DFT results

Task: estimate the r²SCAN+rVV10 result for the etch step *NH2 + *NH → *N + NH3(g) (NH3 forming from NH2 and a neighbouring NH; once the site has reacted with 3 HF) on bare GaN(10-10) (0.99 nm² cell) (remark: not checked against measurements; the initial surface may have a lower form).
Answer: energy change on reaction to the separated products 4.48 eV and reaction energy (to the adsorbed products, before desorption) 2.49 eV